Within LDA+U, PbCrF₆ (R3̄, No. 148) is found to have a density of states within about 0.2 eV of the Fermi level of 0.713 states/eV per atom, a spin polarisation near the Fermi level of 100 % and a largest spin moment on one atom of 2.192 μB.

Within PBEsol, BaBeSbH (P3m1, No. 156) (using the SrBeSbH cell parameters) is found to have a calculated smallest direct gap of 2.015 eV.